| compound | functional | remark | activation barrier from the separately adsorbed reactants [eV] |
|---|---|---|---|
| the reaction CH2NC* + O* → CHNC* + OH* on Ru(0001) | rev-vdW-DF2 | this method missed its lab check | 1.63 |
| Al(CH₃)₂* + MoO₂Cl₂* → Al(CH₃)₂Cl* + MoO₂Cl* on Mo(321) | RPBE//rev-vdW-DF2 | the barrier may be too low, as DFT didn't follow the whole path; a much lower path may exist | 1.76 |